Calculated properties

## Tl3CdNp2O9 (space group P-3m1, No. 164)
r2SCAN+U results
heat of formation: -1.96 eV atom⁻¹

## Ca3Pt7Au2 (space group R-3m, No. 166)
DFT (r2SCAN) results
unscreened free-carrier plasma energy ħω_p: 3.31 eV
smallest principal Drude plasma energy ħω_p: 2.78 eV
−ε1/ε2 at 633 nm: 0.38
solar absorptance αs (opaque): 37 %
T_vis of a 10 nm film: 25 %
spectral width of the hyperbolic regime: 0.00 eV

## Ba2Au2In3 (space group C2/m, No. 12)
DFT (r2SCAN) results
number of 5p electrons per barium atom in filled states: 6.0
occupied Ba 5p band center relative to the Fermi level: -14.08 eV
number of 5d electrons per gold atom in filled states: 9.7
occupied Au 5d band center relative to the Fermi level: -4.75 eV
number of 5s electrons per indium atom in filled states: 1.4
occupied In 5s band center relative to the Fermi level: -5.32 eV

## LaMnInTe3 (space group Cmcm, No. 63)
r2SCAN+rVV10 results
heat of formation: -0.97 eV atom⁻¹

## Y2Pd5Ge3 (space group Cmc2_1, No. 36)
DFT (r2SCAN) results
closest Pd–Ge contact distance: 2.42 Å
closest Y–Ge contact distance: 2.85 Å
closest Y–Pd contact distance: 2.90 Å

## MgCo5Ga4 (space group P4/mmm, No. 123)
DFT (r2SCAN) results
closest Co–Ga contact distance: 2.43 Å
closest Mg–Co contact distance: 2.63 Å

## Cu4Si (space group I4/m, No. 87)
DFT (r2SCAN) results
mean net atomic charge of Cu from Bader analysis: -0.01 e
mean net atomic charge of Si from Bader analysis: 0.05 e

## BaFe2GeN2 (space group P21/m)
DFT (r2SCAN) results
magnetic moment: 0.00 Bohr magnetons per atom

## C13H13AgN6O4 (space group P-1, No. 2)
r2SCAN+rVV10 results
atomic volume: 9.4 Å3/atom

## CaYPd2 (space group P4/mmm, No. 123)
DFT (r2SCAN) results
unscreened free-carrier plasma energy ħω_p: 5.67 eV
smallest principal Drude plasma energy ħω_p: 5.35 eV
first (lowest) plasmon energy: 10.18 eV
−ε1/ε2 at 633 nm: 1.2
solar absorptance αs (opaque): 36 %
T_vis of a 10 nm film: 49 %

## CaInSe2 (space group P4/mmm, No. 123)
r2SCAN+rVV10 results
Fermi-level DOS projected onto Ca 3d orbitals (per eV per Ca atom): 0.044
Fermi-level DOS projected onto In 5s orbitals (per eV per In atom): 0.46
Fermi-level DOS projected onto In 5p orbitals (per eV per In atom): 0.14
Fermi-level DOS projected onto Se 4p orbitals (per eV per Se atom): 0.21

## MnAu4Bi (space group P4/mmm, No. 123)
DFT (r2SCAN) results
Fermi-level DOS projected onto Mn 3d orbitals (per eV per Mn atom): 0.23
Fermi-level DOS projected onto Au 5d orbitals (per eV per Au atom): 0.061
Fermi-level DOS projected onto Bi 6s orbitals (per eV per Bi atom): 0.021
Fermi-level DOS projected onto Bi 6p orbitals (per eV per Bi atom): 0.45

## Ba3CoC4 (space group C2/m, No. 12)
DFT (r2SCAN) results
magnetic moment: 0.00 Bohr magnetons per atom

## Nd2Br3 (space group C2/m, No. 12)
r2SCAN+rVV10 results
valence-band separation Ev1 − Ev2: 0.29 eV

## Sc5SnBi4 (space group I4/m, No. 87)
r2SCAN+rVV10 results
unscreened plasma frequency: 3.07 eV
√⟨v_F²⟩: 6.31 ×10⁵ m/s
product of resistivity and mean free path: 34.4 ×10⁻¹⁶ Ω m²
minimum plasma frequency: 3.05 eV
Drude plasma energy (maximum over directions): 3.11 eV
figure of merit ρλ along the optimal transport axis: 33.7 ×10⁻¹⁶ Ω m²

## ordered Hf0.75Zr0.25Al2 (space group R3m, No. 160)
DFT (r2SCAN) results
Fermi-level density of states: 0.22 per eV per atom